TaMo2NbS8 [P-6m2] was studied in TPSS, where its computed Eg equals 0.0 eV.